Formula & Symmetry & Case & Theory & Remark & ¹⁷⁷Hf Fermi contact hyperfine interaction [MHz] & ¹⁷⁷Hf anisotropic hyperfine parameter b (A∥ = a + 2b) [MHz] \\
\hline
hafnium oxide & Pca2₁ & Mg_Hf-La_Hf pair, charge 0, spin 1/2, about C1 symmetry, nucleus: Hf with 7 O at 2.03 to 2.26 Å, 2.11 Å from the atom with the most spin & r2SCAN on HSE06 geometries & the electron may be partly the host's own; the isotropic part lacks core polarization & -20.2 & -0.71 \\
HZO & Pc & F_O-Al_Zr pair, polar orthorhombic phase, Hf and Zr in alternate (001) planes, charge -1, spin 1/2, on the O site with 1 Hf and 2 Zr at a mean 2.11 Å, about C1 symmetry, nucleus: Hf with 7 O at 2.06 to 2.28 Å, 3.57 Å from the atom with the most spin & DD-PBE0 on HSE06 geometries & hardly checked against measurements for such a metal; the isotropic part lacks core polarization & 9.18 & 0.40 \\
zircon-type hafnium silicate & - & Hᵢ-La_Hf pair, charge +1, spin 1/2, about C1 symmetry, nucleus: Hf with 8 O at 2.03 to 2.30 Å, 2.08 Å from the atom with the most spin & r2SCAN on HSE06 geometries & the defect's images may have set the spin's place; the isotropic part lacks core polarization & -16.0 & -0.55 \\
theta-alumina & - & Mg_Al-Hf_Al pair, charge -1, spin 1/2, on the Al site with 6 O at a mean 1.93 Å and the Al site with 6 O at a mean 1.93 Å, about C1 symmetry, nucleus: Hf with 6 O at 2.05 to 2.26 Å, part of the defect and with the most spin & DD-PBE0 on HSE06 geometries & hardly checked against measurements for such a metal; the orbital term is left out, and may be large; the isotropic part lacks core polarization & 209 & -10.9 \\
InGaZnO4 & P2/m & Hf on In's site next to Zn on Ga's site, Ga and Zn ordered in rows, charge +1, spin 1/2, on the In site with 6 O at a mean 2.19 Å, about Cs symmetry, nucleus: Hf with 7 O at 2.08 to 2.33 Å, part of the defect, 6.18 Å from the atom with the most spin & r2SCAN on HSE06 geometries & the isotropic part lacks core polarization & -0.69 & 0.06 \\
carbon & Fd3̄m & Hf_C, charge -1, spin 1/2, about D2d symmetry, nucleus: Hf with 12 C at 1.92 to 2.60 Å, part of the defect and with the most spin & DD-PBE0 on HSE06 geometries & hardly checked against measurements for such a metal; the orbital term is left out, and may be large; the isotropic part lacks core polarization & -10.6 & -8.92 \\